Computed values

Q: What does PBEsol give for monoclinic NaAlCrF$_6$ (Pc, no. 7)?
A: The calculated band gap is 0.50 eV.

Q: What does HSE06 give for RbLi2As (No. 59)?
A: The calculated band gap is 1.24 eV.